Calculated properties

gaseous AlMe2(O2CH)⁺, doublet, cation of: (formato)dimethylaluminium | ωB97X-D3(BJ) | net Hirshfeld charge on the Al atom 0.70 e | lowest net Hirshfeld charge of an individual CH₃ ligand 0.01 e | highest Hirshfeld charge on any one methyl ligand 0.30 e | Hirshfeld charge on the formato ligand -0.01 e | spin population (Hirshfeld) of the aluminum atom 0.13 | min. Hirshfeld spin on one Me ligand 0.15
gaseous Al(O2CH), name: (formato)aluminium | ωB97X-D3(BJ) | net Hirshfeld charge on the Al atom 0.27 e | Hirshfeld charge on the formato ligand -0.27 e
gaseous AlMe2(NEt2)⁻, doublet, anion of: (diethylamido)dimethylaluminium | ωB97X-D3(BJ) (remark: the ion is at best metastable) | net Hirshfeld charge on the Al atom 0.09 e | stockholder (Hirshfeld) charge on each methyl ligand -0.34 e | Hirshfeld charge of the diethylamido group -0.41 e | spin population (Hirshfeld) of the aluminum atom 0.71 | Hirshfeld ρ_s per Me ligand 0.1 | diethylamido ligand spin population (Hirshfeld) 0.11
gaseous AlBr3(PMe3), name: tribromo(trimethylphosphine)aluminium | ωB97X-D3(BJ) | net Hirshfeld charge on the Al atom 0.27 e | Hirshfeld charge q(Br) per atom -0.23 e | Hirshfeld charge on the trimethylphosphine ligand 0.41 e
gaseous AlF(NH2)2, name: diamidofluoroaluminium | ωB97X-D3(BJ) | net Hirshfeld charge on the Al atom 0.67 e | net Hirshfeld charge on the F atom -0.31 e | net charge of each amido ligand from Hirshfeld population analysis -0.18 e
gaseous AlCl(PH3)⁻, doublet, anion of: chloro(phosphine)aluminium | ωB97X-D3(BJ) | net Hirshfeld charge on the Al atom -0.44 e | net Hirshfeld charge on the Cl atom -0.44 e | Hirshfeld (stockholder) charge on the phosphane ligand -0.12 e | spin population (Hirshfeld) of the aluminum atom 0.61 | spin population (Hirshfeld) of the chlorine atom 0.05 | Hirshfeld spin population summed over the atoms of the phosphine ligand 0.34
gaseous AlMe(nPr), name: methyl(propyl)aluminium | ωB97X-D3(BJ) | net Hirshfeld charge on the Al atom 0.34 e | methyl ligand Hirshfeld charge q(Me) -0.19 e | Hirshfeld charge on the propyl ligand -0.15 e | spin population (Hirshfeld) of the aluminum atom 0.78 | spin population on the CH₃ ligand from Hirshfeld analysis 0.10 | Hirshfeld spin population on the propyl ligand 0.12
gaseous Al(SiH3)3⁺, doublet, cation of: tris(silyl)aluminium | ωB97X-D3(BJ) | net Hirshfeld charge on the Al atom 0.46 e | least positive Hirshfeld charge on one silyl ligand 0.11 e | most positive Hirshfeld charge on one silyl ligand 0.22 e | spin population (Hirshfeld) of the aluminum atom 0.30 | lowest Hirshfeld spin population on one silyl ligand 0.01 | highest Hirshfeld spin population on one silyl ligand 0.35
gaseous Al(allyl)Me2, name: (allyl)dimethylaluminium | ωB97X-D3(BJ) | net Hirshfeld charge on the Al atom 0.49 e | allyl ligand charge (Hirshfeld) -0.10 e | stockholder (Hirshfeld) charge on each methyl ligand -0.20 e
gaseous AlCl(NEt2)⁻, singlet, anion of: chloro(diethylamido)aluminium | ωB97X-D3(BJ) | net Hirshfeld charge on the Al atom -0.13 e | net Hirshfeld charge on the Cl atom -0.41 e | Hirshfeld charge of the diethylamido group -0.46 e
gaseous Al(C5Me5)Me2, name: dimethyl(pentamethylcyclopentadienyl)aluminium | ωB97X-D3(BJ) | net Hirshfeld charge on the Al atom 0.47 e | Hirshfeld charge on the pentamethylcyclopentadienyl ligand -0.01 e | stockholder (Hirshfeld) charge on each methyl ligand -0.23 e
gaseous AlCl2(OSiMe3)⁻, doublet, anion of: dichloro(trimethylsiloxo)aluminium | ωB97X-D3(BJ) | net Hirshfeld charge on the Al atom 0.17 e | Hirshfeld charge q(Cl) per atom -0.36 e | Hirshfeld charge on the trimethylsiloxo ligand -0.47 e | spin population (Hirshfeld) of the aluminum atom 0.79 | Hirshfeld spin population per Cl atom 0.08 | Hirshfeld spin population on the trimethylsiloxo ligand 0.06
gaseous AlCl(OSiH3)⁺, singlet, cation of: chloro(siloxo)aluminium | ωB97X-D3(BJ) | net Hirshfeld charge on the Al atom 1.06 e | net Hirshfeld charge on the Cl atom 0.00 e | Hirshfeld charge on the siloxo ligand -0.07 e
gaseous AlMe2(NHtBu), name: (tert-butylamido)dimethylaluminium | ωB97X-D3(BJ) | net Hirshfeld charge on the Al atom 0.56 e | stockholder (Hirshfeld) charge on each methyl ligand -0.19 e | Hirshfeld charge on the tert-butylamido ligand -0.17 e
gaseous Al(CF3)Cl2⁻, doublet, anion of: dichloro(trifluoromethyl)aluminium | ωB97X-D3(BJ) | net Hirshfeld charge on the Al atom 0.11 e | trifluoromethyl group charge (Hirshfeld) -0.42 e | Hirshfeld charge q(Cl) per atom -0.35 e | spin population (Hirshfeld) of the aluminum atom 0.76 | Hirshfeld α − β electron population of the CF₃ ligand 0.09 | Hirshfeld spin population per Cl atom 0.07
gaseous AlMe(OtBu)⁻, singlet, anion of: (tert-butoxo)(methyl)aluminium | ωB97X-D3(BJ) | net Hirshfeld charge on the Al atom -0.13 e | methyl ligand Hirshfeld charge q(Me) -0.39 e | Hirshfeld partial charge of the tert-butoxo ligand -0.48 e
gaseous AlMe(iPr)⁻, singlet, anion of: isopropyl(methyl)aluminium | ωB97X-D3(BJ) | net Hirshfeld charge on the Al atom -0.18 e | methyl ligand Hirshfeld charge q(Me) -0.38 e | Hirshfeld charge on the isopropyl group -0.44 e
gaseous AlMe2(AsH3)⁻, singlet, anion of: (arsine)dimethylaluminium | ωB97X-D3(BJ) | net Hirshfeld charge on the Al atom -0.16 e | stockholder (Hirshfeld) charge on each methyl ligand -0.38 e | Hirshfeld charge on the arsine ligand -0.09 e
gaseous AlMe2(AsH3), name: (arsine)dimethylaluminium | ωB97X-D3(BJ) | net Hirshfeld charge on the Al atom 0.22 e | stockholder (Hirshfeld) charge on each methyl ligand -0.22 e | Hirshfeld charge on the arsine ligand 0.22 e | spin population (Hirshfeld) of the aluminum atom 0.71 | Hirshfeld ρ_s per Me ligand 0.07 | Hirshfeld spin population on the arsine ligand 0.15
gaseous Al(CF3)2⁺, singlet, rearranged, cation of: bis(trifluoromethyl)aluminium | ωB97X-D3(BJ) | net Hirshfeld charge on the Al atom 0.66 e
gaseous Al(iBu)3, name: triisobutylaluminium (TIBA) | ωB97X-D3(BJ) | net Hirshfeld charge on the Al atom 0.52 e | Hirshfeld charge on each isobutyl ligand -0.18 e
gaseous AlMe2(NCO), name: (isocyanato)dimethylaluminium | ωB97X-D3(BJ) | net Hirshfeld charge on the Al atom 0.67 e | stockholder (Hirshfeld) charge on each methyl ligand -0.17 e | Hirshfeld charge on the isocyanato ligand -0.32 e
gaseous AlEtCl, name: chloro(ethyl)aluminium | ωB97X-D3(BJ) | net Hirshfeld charge on the Al atom 0.39 e | ethyl group Hirshfeld charge q(Et) -0.15 e | net Hirshfeld charge on the Cl atom -0.23 e | spin population (Hirshfeld) of the aluminum atom 0.76 | Hirshfeld spin pop. on Et 0.17 | spin population (Hirshfeld) of the chlorine atom 0.08
gaseous AlCl2(NCO)⁻, doublet, anion of: dichloro(isocyanato)aluminium | ωB97X-D3(BJ) | net Hirshfeld charge on the Al atom 0.19 e | Hirshfeld charge q(Cl) per atom -0.35 e | Hirshfeld charge on the isocyanato ligand -0.48 e | spin population (Hirshfeld) of the aluminum atom 0.77 | Hirshfeld spin population per Cl atom 0.08 | Hirshfeld spin population on the isocyanato ligand 0.08